First-principles data

amorphous SiO2 surface with OH at an areal density of 4.1 nm⁻², surface O atom (bonded to Si, and to Si of the adsorbate; 0.3 Å below the adsorbate-free surface's top heavy atom; one of 2 alike) beside the adsorbed product of the step O-H* + O-SiMe2(NMe2)* → (O)2SiMe2* + HNMe2 (earlier: SiMe2(NMe2)2 binds at O-H and loses NMe2 as HNMe2), coverage 0.69 per nm² by r²SCAN+rVV10 (remark: one small patch, and a learned potential made the glass; the surface is metastable, as it has a lower form; the product may have lower forms) => bond length O-Si 1.62 Å, bond length O-Si (to the adsorbate) 1.65 Å